Computed values

CaYRh2Zn (Imm2) was studied in r2SCAN, where its Ca 3d contribution to N(EF) in states per eV per Ca atom equals 0.20, its Y 4d contribution to N(EF) in states per eV per Y atom equals 0.52, its Rh 4d contribution to N(EF) in states per eV per Rh atom equals 0.34 and its Zn 3d contribution to N(EF) in states per eV per Zn atom equals 0.013.
Within r²SCAN+rVV10 shifted to the HSE06 gap, ordered Rb0.5K0.5PbSb (P3m1) is found to have an ordinary refractive index at 589 nm of 4.51 and a refractive index at 589 nm for light polarized along c of 2.84.
Within r2SCAN, La2PdPt3Zn4 (P-4m2) is found to have a n(Pt 5d) per atom summed over filled states of 9.2, an occupied Pt 5d band centre relative to EF of -3.37 eV, a n(Zn 3d) per atom summed over filled states of 10 and an occupied Zn 3d band centre relative to EF of -7.39 eV.
Within r2SCAN, V2RhPt (P4/mmm) is found to have a real dielectric function ε1(633 nm) of -0.81 and an imaginary part of the relative permittivity at 633 nm of 44.
Ta2MnCoIr2Zn2 (P-4m2) was studied in r2SCAN, where its real dielectric function ε1(633 nm) equals 12 and its imaginary part of the relative permittivity at 633 nm equals 18.
Fe2CoPd5 (Pbam) was studied in r2SCAN, where its Fe 3d contribution to N(EF) in states per eV per Fe atom equals 0.50, its Co 3d contribution to N(EF) in states per eV per Co atom equals 0.57 and its Pd 4d contribution to N(EF) in states per eV per Pd atom equals 0.26.
Ca2LaN (P4/nmm) was studied in r²SCAN+rVV10, where its bulk resistivity times mean free path along the axis where the product is largest equals 93.4 ×10⁻¹⁶ Ω m² and its spin polarization of the current equals -4 %.
SrAg2CuF6 (P21/c) was studied in r2SCAN, where its heat of formation equals -2.23 eV/atom.
Na2BaMn(PO4)2 (P-3m1) was studied in r²SCAN+U, where its electric field gradient Vzz at P equals -1.85 ×10²¹ V/m² and its η of the EFG at P equals 0.00.
Within r²SCAN+rVV10, Y6CrBi2 (P-62m) is found to have a bulk resistivity times mean free path along the axis where the product is largest of 75.9 ×10⁻¹⁶ Ω m² and a spin polarization of the current of 48 %.
Sc2Pt9Ga (P4/mmm) was studied in r2SCAN, where its n(Sc 3d) per atom summed over filled states equals 1.8, its occupied Sc 3d band centre relative to EF equals -3.12 eV, its n(Pt 5d) per atom summed over filled states equals 8.9, its occupied Pt 5d band centre relative to EF equals -3.42 eV, its n(Ga 4s) per atom summed over filled states equals 1.3 and its occupied Ga 4s band centre relative to EF equals -6.66 eV.
LuBi(BO3)2 (R-3) was studied in r2SCAN, where its incompressibility K equals 138 GPa.
Within r2SCAN, VFeRuGa (F-43m) is found to have an Im ε_inter at ħω = 3 eV of 26 and an Im ε_inter at ħω = 5 eV of 9.4.
KTcH2F8 (P-1) was studied in r²SCAN+rVV10, where its DOS effective mass md* of the conduction band equals 20 m_e, its conduction-band effective DOS at room temperature equals 2.3e+21 cm^-3, its energy separation to the next conduction band of the same spin equals 3.66 eV, its separation between Ec↑ and Ec↓ equals 0.86 eV, its mdh* equals 24 m_e and its valence band effective density of states Nv at room temperature equals 2.9e+21 cm^-3.
NiSCl (Pmmn) was studied in r²SCAN+rVV10, where its cell volume per atom equals 17.9 A^3/atom.
Ni4PdIn (F-43m) was studied in r2SCAN, where its cell volume per atom equals 12.7 A^3/atom.
Cs2Nb4O11 (Imma) was studied in r2SCAN, where its VB1–VB2 splitting equals 0.00 eV.
Sc5MgCo4 (P4/mmm) was studied in r2SCAN, where its ⟨V_Bader⟩(Sc) equals 11.9 Å^3, its ⟨V_Bader⟩(Mg) equals 22.5 Å^3 and its ⟨V_Bader⟩(Co) equals 22.6 Å^3.
CaIrZn (Imma) was studied in r2SCAN, where its DOS(EF) (with SOC) equals 0.65 per eV per atom and its cohesive energy including spin-orbit coupling equals 3.79 eV/atom.
Within r²SCAN+rVV10, Cs2LaPrSe4 (P2/m) is found to have an electric field gradient Vzz at La of 4.20 ×10²¹ V/m², a η of the EFG at La of 0.01, a La quadrupolar coupling constant CQ (absolute value) of 20.9 MHz and a highest La NQR frequency of 4.48 MHz.
Within r²SCAN+rVV10, C14H8Br2F2O2 (P21/c) is found to have a DOS effective mass md* of the conduction band of 5.2 m_e, a conduction-band effective DOS at room temperature of 3e+20 cm^-3, a gap to the next-higher conduction band of 0.00 eV, a mh* of 13 m_e, a mdh* of 11 m_e and a valence band effective density of states Nv at room temperature of 8.6e+20 cm^-3.
Ca8Zn2Al (Immm) was studied in r2SCAN, where its dNN(Ca–Zn) equals 3.21 angstrom, its nearest-neighbour Ca–Ca distance equals 3.31 angstrom and its dNN(Ca–Al) equals 3.35 angstrom.
Zr2AlSi2 (C2/c) was studied in r2SCAN, where its real dielectric function ε1(633 nm) equals 3.0 and its imaginary part of the relative permittivity at 633 nm equals 19.
Within r²SCAN+U, Ni2FeTi3(PO4)6 (R3) is found to have a DOS effective mass md* of the conduction band of 14 m_e, a conduction-band effective DOS at room temperature of 1.4e+21 cm^-3, an energy separation to the next conduction band of the same spin of 0.09 eV, a separation between Ec↑ and Ec↓ of 0.01 eV, a mdh* of 15 m_e and a valence band effective density of states Nv at room temperature of 1.5e+21 cm^-3.